Simulation summary

baddeleyite-type hafnium oxide, Pd-on-Hf substitution (PdHf), net spin moment: 0 μB for charge 0, 1 μB for charge -1; DD-r2SCAN (remark: the host also self-traps holes; such values missed their lab check); vertical emission energy if radiative (hole capture at charge -1) 1.40 eV; vertical photoionization energy (hole release from charge 0) 3.92 eV